face-centered cubic Pd by PBEsol+SOC → computed band gap 0.0 eV; vs experiment: band gap 0 eV (a metal, no gap)
cubic BN, under 8 GPa pressure by HSE06 hybrid DFT → computed band gap 6.0 eV; vs experiment: BN (zinc blende, F-43m) at ambient pressure: band gap 6.1 eV (indirect)